Calculated properties

crystal	system	method	remark	result
near-interfacial V_O defect with one F atom added, a-HfO2 on a-SiO2	2.0 Å into the a-HfO2 from interface 1	r2SCAN	one site in one model; the defect moves or rebonds away from this site; a lower structure may be missing; not checked against measurements	defect passivation energy, F2 molecule reference, mid-gap Fermi level of amorphous HfO2 (negative = energy released) -5.16 eV; passivation reaction energy with HF as source and 1/2 H2 as by-product, EF at mid-gap of amorphous HfO2 (negative if exothermic) -2.34 eV
Se vacancy with added 2 F near the interface of amorphous Al2O3 on monolayer WSe2	z = 1.6 Å into the WSe2 monolayer, with z = 0 at interface 1	r²SCAN+rVV10	one site in one model; includes a wider rearrangement of the stack; not checked against measurements	passivation energy relative to molecular F2, EF at mid-gap of single-layer WSe2, negative when exothermic -8.12 eV; passivation reaction energy (negative if exothermic) from 2 HF, releasing H2 (Fermi level at mid-gap of monolayer WSe2) -2.49 eV
Ge dangling bond (backed by two Ge and one Si) with added F near the interface of SiO2 on relaxed Si0.25Ge0.75(001)	located in Si0.25Ge0.75, interface 2 at a distance of 0.5 Å	HSE06	one site in one model; the site was built around H, so may be tight; a lower structure may be missing; not checked against measurements	energy change upon passivation, with atoms supplied by or released as F2 molecules and the Fermi energy at the center of the Si0.25Ge0.75 bandgap (negative when exothermic) -3.62 eV; reaction energy of passivation by HF with 1/2 H2 released (negative if exothermic), EF at mid-gap of Si0.25Ge0.75 -0.72 eV
SiO2 on Si0.5Ge0.5(001) strained to Si	Si dangling bond (backed by two Si and one Ge, a model of the Pb1 centre) with added F near the interface, 1.0 Å into the Si0.5Ge0.5 from interface 1	r2SCAN	one site in one model; the site was built around H, so may be tight; a lower structure may be missing; not checked against measurements	energy change upon passivation, with atoms supplied by or released as F2 molecules and the Fermi energy at the center of the Si0.5Ge0.5 bandgap (negative when exothermic) -4.65 eV; reaction energy of passivation by HF with 1/2 H2 released (negative if exothermic), EF at mid-gap of Si0.5Ge0.5 -1.83 eV